Calculated properties

Cs3Nb2Br9 (P63/mmc), (0001) surface, ending in Cs over 3 Br
functional: r2SCAN+rVV10
outer atoms move out from slab middle (Cs): -0.11 Å

HfSe3 (Cmcm), (010) surface, ending in 2 Se over Hf
functional: r2SCAN+rVV10
outer atoms move out from slab middle (Se): 0.01 Å

CaFeOSe (Pnma, orthorhombic), (001) slab, terminated by Ca over Se
functional: r²SCAN
outer atoms move out from slab middle (Ca): -0.27 Å

BaCuO7P2 (P-1, triclinic), (01-1) slab, terminated by O over O, Ba and CuPO2
functional: r²SCAN
outer atoms move out from slab middle (O): -0.07 Å

brownmillerite-type Ca2FeGaO5, (100) slab, terminated by 2 O over O
functional: r2SCAN+U
outer atoms move out from slab middle (O): -0.18 Å

C6H12Cl2GeSe2 (Cmc21), (010) surface, ending in H over GeCSe2
functional: r2SCAN+rVV10
outer atoms move out from slab middle (H): -0.06 Å

orthorhombic Br3CsPb (Pnma, orthorhombic), (001) slab, terminated by 2 Br over Br
functional: r2SCAN+rVV10
outer atoms move out from slab middle (Br): -0.15 Å

Tm2ZnS4 (Pnma), (100) surface, ending in Tm over 2 S
functional: r²SCAN
outer atoms move out from slab middle (Tm): -1.56 Å